DFT results

compound, symmetry, theory, result
MgZr2Ir3, P4/mmm, DFT-r2SCAN, unscreened Drude plasma frequency ħω_p 4.90 eV; minimum Drude plasma frequency over polarization directions 3.92 eV; lowest bulk plasmon energy 12.18 eV; percentage of solar radiation absorbed by an opaque slab 42 %; VLT (10 nm film) 23 %; hyperbolic window width 0.00 eV
Ga6Al, P4/nbm, DFT-r2SCAN, average QTAIM atomic volume of Ga 19.2 Å^3; average QTAIM atomic volume of Al 17.7 Å^3
ordered In3.5Ga1.5Sn, P2/m, DFT-r2SCAN, E_f 0.1 eV per atom
Ba2Mg3AgSn4, P-4m2, DFT-r2SCAN, average QTAIM atomic volume of Ba 29.8 Å^3; average QTAIM atomic volume of Mg 8.5 Å^3; average QTAIM atomic volume of Ag 26.4 Å^3; average QTAIM atomic volume of Sn 43.7 Å^3